With PBE+U, we obtain for LiMn2F6 [Pc] a max. atomic moment of 4.15 μB, a magnetisation μ_0M of 0.94 T and a min(E_non-FM) − E_FM of 3 meV per magnetic atom. With r²SCAN, we obtain for Lu2Co11Ni6 [R-3m] a max. atomic moment of 1.92 μB, a magnetisation μ_0M of 1.09 T, a modulus of the electron spin polarization P(E_F) of 50 % and a min(E_non-FM) − E_FM of 91 meV per magnetic atom. Calculations on tetragonal TlSr2CoO5 with r²SCAN (remark: the magnetic order is undecided) yield a max. atomic moment of 2.26 μB, a magnetisation μ_0M of 0.28 T, a modulus of the electron spin polarization P(E_F) of 47 % and a min(E_non-FM) − E_FM of 0.0 meV per magnetic atom. Calculations on FeCl2F [Fddd] with r2SCAN+U yield a max. atomic moment of 3.92 μB, a magnetisation μ_0M of 0.00 T and a min(E_non-FM) − E_FM of -12 meV per magnetic atom. Calculations on zircon-type PaSiO4 with r²SCAN yield a max. atomic moment of 0.81 μB, a magnetisation μ_0M of 0.15 T and a min(E_non-FM) − E_FM of 10 meV per magnetic atom. With r2SCAN+U, we obtain for K2Co2O5 [C2/c] a max. atomic moment of 2.76 μB, a magnetisation μ_0M of 0.00 T and a min(E_non-FM) − E_FM of -456 meV per magnetic atom. With r²SCAN, we obtain for Ce3Ru7Si6 [Cmmm] a max. atomic moment of 0.95 μB, a magnetisation μ_0M of 0.12 T, a modulus of the electron spin polarization P(E_F) of 37 % and a min(E_non-FM) − E_FM of 15 meV per magnetic atom. Calculations on ZnCo2MnO4 [Pm] with r2SCAN+U+rVV10 yield a max. atomic moment of 3.97 μB, a magnetisation μ_0M of 0.12 T and a min(E_non-FM) − E_FM of -89 meV per magnetic atom. Calculations on Mg2Mn3ReO8 [C2/m] with r²SCAN yield a max. atomic moment of 4.10 μB, a magnetisation μ_0M of 0.44 T and a min(E_non-FM) − E_FM of -55 meV per magnetic atom. Calculations on K2Mn2V9O17 [P1] with r2SCAN+U (remark: the magnetic order is undecided) yield a max. atomic moment of 3.95 μB and a magnetisation μ_0M of 0.16 T. With r2SCAN+U, we obtain for Mn2GeO4 [I-42d] a max. atomic moment of 4.08 μB, a magnetisation μ_0M of 0.00 T and a min(E_non-FM) − E_FM of -45.7 meV per magnetic atom. Calculations on Zr2FeAl3 [P63/mmc] with r²SCAN yield a max. atomic moment of 2.65 μB, a magnetisation μ_0M of 0.00 T, a modulus of the electron spin polarization P(E_F) of 0.0 % and a min(E_non-FM) − E_FM of -115.3 meV per magnetic atom.